{"compound": "interstitial C near the interface of SiO2 on 4H-SiC(11-20)", "system": "4.6 Å into the amorphous SiO2 from interface 2, bonded to 1 O + 1 Si at charge +2, bonded to 1 O + 2 Si at charge -2, Fermi level at the VBM of 4H-SiC, against graphite", "method": "HISS", "remark": "one site in one model; not converged with the cell's size; not checked against measurements", "formation energy (q = -1) [eV]": 7.59, "formation energy (q = -2) [eV]": 11.79}
{"compound": "zb-ZnO supercell with Li substituted at 4.17% of the cation positions and 2.08% of the O positions emptied to compensate", "system": "stress-free, one quasi-random Zn46Li2O47 cell", "method": "HSE06 on r2SCAN+rVV10 geometries", "remark": "not checked against measurements", "energy relative to the wurtzite phase [meV per formula unit]": 23.2}
{"compound": "the reaction Ir(acac)3* → Ir(acac)2* + acac* on Ir(111) precovered with 3.1 C2H5 per nm²", "system": "1.61 nm² cell, acac: acetylacetonate", "method": "harmonic transition-state theory on rev-vdW-DF2", "remark": "this method missed its lab check on clean surfaces' barriers; DFT didn't follow the whole path; may be too fast, as any rise to the separated fragments isn't counted", "lg(k_fwd/s⁻¹) at 200 °C": -3.9, "lg(k_fwd/s⁻¹) at 300 °C": -1.0, "lg(k_fwd/s⁻¹) at 400 °C": 1.0}
{"compound": "missing indium atom near the interface of In0.5Ga0.5As coherently grown on InP(001)", "system": "0.8 Å into the InP from interface 1, at a site bonded to 2 As + 2 P", "method": "HSE06", "remark": "one site in one model; the defect moves or rebonds away from this site; not converged with the cell's size; a broken-symmetry spin state; this method missed its lab check", "U_eff = E(q+1) + E(q−1) − 2E(q) at q = 0 [eV]": -0.22}
{"compound": "non-crystalline GeSe", "system": "reaction Ge-Se + NH3 → Ge-NH2 + H-Se of one molecule with one Ge-Se bond, mean over 3 typical bonds", "method": "PBE0-D3(BJ) on r2SCAN+rVV10 geometries", "remark": "barely checked against measurements; a learned potential made the glass; probably about 0.2 eV too low, to judge by coupled cluster on molecules; many such bonds gave no path; at some sites the attacked bond doesn't fully break; a higher saddle may lie on the way; at some sites a higher saddle may lie on the way", "energy of the transition state with respect to the separated reactants (free molecule and glass) [eV]": 1.69}
{"compound": "amorphous oxide with a metal composition of In:Ga:Zn = 3:2:1", "system": "Ga atom (neighbours O at 1.85, 1.91, 1.99, 2.00 and 2.02 Å; nearest metal In at 3.04 Å; 2.62 Å from the defect) at interstitial H (charge +1; as a hydroxyl; nearest metals In at 2.6 Å, In at 2.6 Å, Ga at 2.6 Å, Ga at 2.7 Å and In at 3.0 Å)", "method": "r2SCAN ΔSCF", "remark": "not checked against measurements; a learned potential made the glass; without the cell's charged background, about 0.2 eV higher per unit of positive charge", "Ga 2p binding energy relative to the average for gallium in the defect-free film [eV]": 0.02}
{"compound": "inward diffusion of F at the Al-terminated θ-CuAl2(001) surface", "system": "1.4 F atoms/nm², from its most stable site on the surface to that up to 2.15 Å deep", "method": "rev-vdW-DF2 + harmonic transition-state theory", "remark": "not checked against measurements; not fully relaxed", "base-10 logarithm of the rate constant in s⁻¹ at 200 °C": -10.2, "base-10 logarithm of the rate constant in s⁻¹ at 300 °C": -6.2, "base-10 logarithm of the rate constant in s⁻¹ at 400 °C": -3.5}
{"compound": "intermetallic Pt2Al3", "space_group": "P-3m1", "system": "freestanding 1.18-nm-diameter nanowire oriented along the [2-1-10] direction, 29 atoms per repeat, as Al17Pt12", "method": "r²SCAN", "proportion of bulk bonds up to 3.09 Å long missing from the unrelaxed as-cut structure [%]": 20, "fraction of undercoordinated atoms in the ideal bulk-cut structure [%]": 69}
{"compound": "amorphous SiO2 with 4.1×10¹⁴ F atoms/cm²", "system": "etch step (*O)SiF3 + Cl(g) → *O• + SiClF3(g) (Cl• breaking the last Si-O back bond, from the Si side; once the site has reacted with 2 HF), at a site where one Si atom starts bonded to F at 1.56, F at 1.57, F at 1.57, O at 1.60 Å, 1.45 nm² cell", "method": "HSE06-D3(BJ)//r2SCAN+rVV10 with a CCSD(T) cluster correction", "remark": "this method missed its lab check on barriers; one patch of a glass that a learned potential made; one site of one small amorphous model; semilocal DFT tends to lower or remove radicals' barriers; the surface is metastable, as it has a lower form; without the halogen atom's spin-orbit coupling", "energy of the transition state relative to the isolated reactants [eV]": 1.75}
{"compound": "Rh growth on Rh(211) by thermal ALD with (1,3-cyclohexadiene)(ethylcyclopentadienyl)rhodium followed by NH3", "system": "doses: 10 Pa for 2 s then 100 Pa for 10 s, with 5 s purges, chd: 1,3-cyclohexadiene", "method": "a mean-field microkinetic model on optB88-vdW//rev-vdW-DF2 (worse than guessing on published processes)", "remark": "this model missed its lab check; every site acts as a step edge in the model; the precursor already loosens a ligand as it lands; the model has no sink for the precursor's carbon, so any that stays limits growth", "lower limit of the ALD temperature window (scanned from 50 to 400 °C) [°C]": 375}
{"compound": "hydroxylated α-Al2O3(1-102), with 4.1 terminal OH and 4.1 bridging OH per nm²", "system": "band of the O-H stretch of hydrogen-bonded OH bonded to three Al (the 3rd highest in wavenumber of 3 such; one mode per cell) at the reacting site after the step O-H* + SiMe3(NMe2) → O-SiMe3* + HNMe2, 1.2 nm² cell", "method": "PBEsol", "remark": "not checked against measurements; the product may have lower forms", "surface-normal component of the infrared intensity per cell [km/mol]": 150}
{"compound": "amorphous In-Ga oxide (In:Ga = 1:2)", "system": "O atom (bonded to 1 In and 2 Ga at 1.83 to 2.08 Å), defect-free, quenched sample 4", "method": "r2SCAN with semicore states", "remark": "such values missed their lab check; a learned potential made the glass", "¹⁷O quadrupolar coupling constant C_Q [MHz]": 5.70}
{"compound": "bromellite (BeO)", "system": "P_Be defect, charge +1, no free-carrier scattering, 1e20 defects/cm³, averaged over directions", "method": "PBEsol (partly with r2SCAN force constants) + T-matrix and Boltzmann transport", "remark": "the same calculation in r2SCAN missed its lab check on dopants that give free carriers; the defect's scattering is probably a little low; from a small supercell, whose images affect the defect strongly; rough, as an atom is too loosely held to be harmonic", "reduction in lattice thermal conductivity at room temperature [%]": 68, "defect contribution to the thermal resistivity at room temperature [m K/kW]": 5.8}
{"compound": "gas-phase oxidative addition Ru(chd)(CO)2 + H2S → RuH(chd)(SH)(CO)2", "system": "chd: 1,3-cyclohexadiene", "method": "ωB97X-D3(BJ)", "entropy of activation at 298 K with respect to the free reactants (singlet channel, 1 bar standard state) [J/(mol K)]": -159.4, "zero-point energy correction to the activation enthalpy from separated reactants (singlet pathway) [kJ/mol]": 3.1}
{"compound": "non-crystalline Ga-Zn oxide of metal composition Ga:Zn = 1:1", "system": "Ga atom (bonded to 4 O; 3.77 Å from the defect) at interstitial H (charge -1; as H on metal; nearest metals Ga at 1.6 Å, Zn at 1.7 Å, Zn at 2.7 Å, Ga at 2.7 Å and Ga at 3.2 Å)", "method": "HSE06 on r2SCAN geometries", "remark": "such values missed their lab check; a learned potential made the glass; usually not the lowest form at this charge; includes a lasting rearrangement of the glass", "⁷¹Ga quadrupolar coupling constant C_Q [MHz]": 23.3}
{"compound": "Nb", "space_group": "Im-3m", "system": "free-standing 1.17 nm thick (110) film, 5 atomic layers, with 6.4 H atoms/nm² adsorbed in an ordered layer on the top face", "method": "RPBE on rescaled r2SCAN geometries", "remark": "this method missed its lab check on elements' work functions", "WF (avg. of top and bottom faces) [eV]": 4.31}
{"compound": "the reaction MoCl5* → MoCl4* + Cl* on Mo(321) precovered with 10.8 H per nm²", "system": "1.11 nm² cell", "method": "RPBE//rev-vdW-DF2", "remark": "the saddle has no imaginary mode on a rigid slab; the layer rearranges into a higher form than its reference, and a lower one may exist; the clean surface was searched harder than the layer; the clean surface's value is doubtful; further bonds break past the saddle", "TS energy shift, covered minus clean surface, gas-referenced [eV]": 2.15}
{"compound": "wurtzite AlN co-doped with Zn (8.33% of cation sites) and Zr (8.33% of cation sites)", "system": "(0001) film at +3% biaxial strain, one quasi-random Al40Zn4Zr4N48 cell, lowest unconstrained path found for polarization reversal in 48 formula units", "method": "r²SCAN", "remark": "not checked against measurements", "activation barrier for ferroelectric switching [meV per formula unit]": 66.1}
{"compound": "o-Hf0.5Zr0.5O2 (Pca2₁, polar) with 3.12% of O sites vacant and uncompensated", "system": "clamped to the polar phase's (001) plane at -2% biaxial strain, in its own lowest orientation, one quasi-random Hf16Zr16O62 cell", "method": "HSE06 on r2SCAN+rVV10 geometries", "remark": "not checked against measurements", "computed band-gap energy (counting any defect levels) [eV]": 2.3}
{"compound": "amorphous In-Ga-Zn oxide (In:Ga:Zn = 3:1:1)", "system": "Zn atom (bonded to 4 O; to 5 O without the defect; 2.57 Å from the defect) at an O vacancy with one H 3.6 Å away (charge -1; as H on metal; the missing O was bonded to 2 In and 1 Zn; the metals nearest to the vacant site are In at 1.6 Å, In at 2.1 Å, In at 2.2 Å, Zn at 2.6 Å and Zn at 3.1 Å)", "method": "r²SCAN", "remark": "not checked against measurements; a learned potential made the glass; it may ionize in a larger cell; metals trap two of the electrons, and in HSE06 such forms are almost never as stable as charge +1; without the cell's charged background, about 0.2 eV higher per unit of positive charge; with the core hole its sign may differ", "initial-state ΔBE(Zn 1s) vs. the Zn mean in the defect-free film [eV]": 0.60, "Zn 1s binding energy shift in the initial-state approximation, relative to the same atom without the defect [eV]": 0.46}
{"compound": "amorphous InGaZnO4 with a surface OH density of 6.9 nm⁻²", "system": "band of the Ga-O stretch of OH bonded to Ga (the lower in wavenumber of 2 such; one mode per cell) at the reacting site before the step O-GaMe2* + H2O → O-GaMe(OH)* + CH4 (earlier: GaMe3 binds at O-H and loses Me as CH4), 1.2 nm² cell", "method": "rev-vdW-DF2", "remark": "one small patch, and a learned potential made the glass", "mean internuclear distance r of the bonds taking part in the stretch [Å]": 1.837}
{"compound": "amorphous oxide with a metal composition of In:Ga:Zn = 4:1:1", "system": "O atom (bonded to 2 In and 1 Ga; 3.17 Å from the defect) at interstitial H (charge -1; as a hydroxyl; nearest metals Ga at 2.5 Å, Ga at 2.5 Å, In at 2.6 Å, In at 2.7 Å and In at 2.8 Å)", "method": "r²SCAN", "remark": "such values missed their lab check; a learned potential made the glass; the structure isn't a minimum in HSE06; metals trap two of the electrons, and in HSE06 such forms are almost never as stable as charge +1", "¹⁷O quadrupolar coupling constant C_Q [MHz]": 5.23, "EFG tensor asymmetry": 0.60}
{"compound": "surface-fluorinated monoclinic HfO2(-111) (F coverage: 18.3 atoms/nm²)", "system": "reaction Hf(CH3CN)2* + 4 F* → Hf vacancy + HfF4(CH3CN)2(g) at a top Hf atom (originally bonded to 6 F; already out on the surface, 6.3 Å from its lattice site), in a rebuilt form of the surface, 1.31 nm² cell", "method": "ωB97M-V//r2SCAN+rVV10", "remark": "not checked against measurements; the surface has many rebuilt forms, and lower ones may exist; the surface is metastable, as it has a lower form", "desorption energy (E_des) of the etch product [eV]": 4.18}
{"compound": "2H-AlN", "system": "Ca_Al-Ca_Al pair, in its lowest form at each charge", "method": "DD-r2SCAN", "remark": "not checked against measurements", "trace of the relaxation volume tensor for q = -1, E_F at the VBM [Å³]": 24.7, "relaxation volume of the defect with charge -1, electron chemical potential at the CBM [Å³]": 17.7, "slope of defect formation energy vs. (001) biaxial tensile strain, charge state -1, Fermi level at VBM [meV/%]": -744, "dE_f/dε for uniaxial stress ∥ [100] (ε > 0 in tension, q = -1, E_F = E_VBM, min. over orientations) [meV/%]": -273, "formation energy change per unit tensile strain under [100] uniaxial stress, highest value over orientations, q = -1, E_F at the valence band maximum [meV/%]": -261}